Simulation summary

BaHgSn in P-6m2, No. 187 | HSE06 | calculated band gap Eg 0.00 eV
CaYSn2 in Amm2, No. 38 | HSE06 | calculated band gap Eg 0.00 eV
BAl2As3 in P3m1, No. 156 | BLYP | calculated band gap Eg 0.29 eV
MgY3N in Pm-3m, No. 221, lattice parameters set to MgSc3N values | HSE06 | calculated band gap Eg 0.00 eV
Ni3Pd in Fmmm, No. 69 | HSE06 | calculated band gap Eg 0.00 eV
Sr9P5N in Cm, No. 8 | PBE0 | calculated band gap Eg 2.48 eV
MgRh5 in P-62m, No. 189 | PBEsol+SOC | calculated band gap Eg 0.00 eV
Ca2SiTe4 in I-42m, No. 121 | revM11 | calculated band gap Eg 6.61 eV